{"formula": "NbSiC₂", "sg": "P6₃mc", "case": "P atom occupying a C lattice site (next to 3 Nb and 1 Si), 1 out of 16", "xc": "PET-OMAD-S (machine-learned potential)", "substitution energy [eV]": 0.13}
{"formula": "Ga2SbBi", "sg": "I-42d", "case": "(110) surface, 8.9 Å film", "xc": "PBEsol", "remark": "doubtful: it includes the strain energy of another functional's geometry", "surface formation energy [J/m²]": 0.47}
{"formula": "Al₄P₃N", "sg": "P-43m", "case": "Se atom occupying a P lattice site, 1 out of 12", "xc": "PBEsol", "remark": "doubtful: it includes the strain energy of another functional's geometry", "substitution energy [eV]": -0.11}
{"formula": "TaWMo₂(110) surface", "sg": "Fm-3m", "case": "film thickness 4.5 Å", "xc": "r2SCAN+rVV10", "work function [eV]": 4.57}
{"formula": "Sr₂CrO₄Cl", "sg": "Pbcm", "xc": "PBEsol", "theoretical largest energy gap near the Fermi level [eV]": 2.433, "theoretical highest occupied to lowest unoccupied eigenvalue gap [eV]": 0.000}
{"formula": "Cu₃HgC", "sg": "R-3m", "case": "Au atom occupying a Hg lattice site, 1 out of 7", "xc": "PBE", "electronic density of states near the Fermi level (within about 0.4 eV) [states/eV per atom]": 0.312}
{"formula": "InGaPAs", "sg": "Pmm2", "xc": "PBE0@PBE", "theoretical bandgap [eV]": 1.62}
{"formula": "hexagonal La2O3", "sg": "P-3m1", "case": "neutral F interstitial, 30-atom cell", "xc": "PBEsol", "remark": "doubtful: the moment doesn't fit the electron count, so bands are partly filled on this k-mesh", "net spin magnetization integrated over the cell [μB]": 0.865, "max. atomic spin moment m_s [μB]": 0.060}
{"formula": "SnGeSSe", "sg": "Pm", "case": "neutral S vacancy defect (next to 2 Ge and 1 Sn), supercell of 32 atoms", "xc": "r2SCAN", "theoretical largest energy gap near the Fermi level [eV]": 0.611, "theoretical highest occupied to lowest unoccupied eigenvalue gap [eV]": 0.611}
{"formula": "In2AlGaN4", "sg": "Pm", "xc": "PBE", "a [Å]": 5.414, "cell length b [Å]": 3.355, "cell length c [Å]": 5.917}
{"formula": "AuIn₂(110) surface", "sg": "Fm-3m", "case": "film thickness 11.6 Å", "xc": "PBEsol", "remark": "doubtful", "electronic density of states near the Fermi level (within about 0.2 eV) [states/eV per atom]": 0.403}
{"formula": "Bi2GeO5", "sg": "Cmc21", "case": "neutral O vacancy (1-fold site), 32-atom cell, from the pure elements", "xc": "PBEsol", "ΔE_f [eV]": 2.88}
{"formula": "HfZr₂TiO₈", "sg": "Fmm2", "xc": "r2SCAN", "a [Å]": 7.114, "cell length b [Å]": 7.117, "cell length c [Å]": 10.40}
{"formula": "PtPdGeSi", "sg": "Pmc21", "case": "(010) surface, 12.2 Å film", "xc": "PBEsol", "work function [eV]": 4.36}
{"formula": "Nb (niobium)", "case": "(111) surface, film thickness 4.8 Å", "xc": "optB88-vdW", "work function [eV]": 3.88, "experimental value": "work function 4.36 eV (bcc, single crystal, (111) face)"}
{"formula": "PtNiGeSi(100) surface", "sg": "Pmn2₁", "case": "film thickness 7.1 Å", "xc": "r2SCAN", "work function [eV]": 4.83}
{"formula": "Nb₇W", "sg": "Im-3m", "xc": "PBEsol", "bulk modulus B [GPa]": 198}
{"formula": "Pd₂AuInSn", "sg": "P3m1", "xc": "LDA", "electronic density of states near the Fermi level (within about 0.4 eV) [states/eV per atom]": 0.415}
{"formula": "TaTiPN", "sg": "I-4m2", "xc": "LDA", "heat of formation [eV/atom]": -1.01}
{"formula": "Li₃AlGa₂S₆", "sg": "C2", "case": "2D slab, number of layers: 1", "xc": "LDA", "theoretical bandgap [eV]": 2.64}
{"formula": "CuS", "sg": "Cmcm", "case": "(001) surface, 21.1 Å film", "xc": "MACE-MPA-0 (machine-learned potential)", "surface formation energy [J/m²]": 0.62}
{"formula": "tetragonal copper(I) iodide", "case": "2D slab, 2L", "xc": "PBE+D3(BJ)", "hole effective mass (harmonic mean over directions) [m_e]": 0.553}
{"formula": "Co₃Cu(100) surface", "sg": "I4/mmm", "case": "film thickness 3.5 Å", "xc": "PBEsol", "work function [eV]": 4.79}
{"formula": "InAs (indium arsenide)", "case": "(001) slab, thickness ≈ 14 Å", "xc": "PBE", "work function [eV]": 4.58}
{"formula": "Al₅InSb₆(10-10) surface", "sg": "P31m", "case": "film thickness 6.5 Å", "xc": "LDA", "average distance from each atom to its closest neighbor [Å]": 2.648, "film thickness measured between the outermost atomic centers [Å]": 5.059, "shortest interatomic distance [Å]": 2.614}
{"formula": "rock-salt lead sulfide(110) surface", "case": "film thickness 6.3 Å", "xc": "PBEsol", "average distance from each atom to its closest neighbor [Å]": 2.861, "film thickness measured between the outermost atomic centers [Å]": 3.925, "shortest interatomic distance [Å]": 2.860}
{"formula": "Sn8Se3S5", "sg": "Cm", "xc": "HSE06", "theoretical bandgap [eV]": 1.17}
{"formula": "Tl₄SeS₃", "sg": "Fmm2", "xc": "r2SCAN", "conduction-band effective mass [m_e]": 0.29}
{"formula": "PdGa₅", "sg": "I4/mcm", "case": "Zn atom occupying a Ga lattice site (2-fold site), 1 out of 20", "xc": "PBEsol", "electronic density of states near the Fermi level (within about 0.4 eV) [states/eV per atom]": 0.261}
{"formula": "WTiO4", "sg": "I-4m2", "case": "(100) surface, 7.9 Å film", "xc": "PBE", "electronic density of states near the Fermi level (within about 0.2 eV) [states/eV per atom]": 0.146}
{"formula": "SnGeSeTe", "sg": "R3m", "xc": "HSE03", "theoretical minimum direct energy gap [eV]": 0.252}
{"formula": "CdZn₅Se₆", "sg": "P3m1", "xc": "SevenNet-0 (machine-learned potential)", "elastic constant C44 [GPa]": 16.66}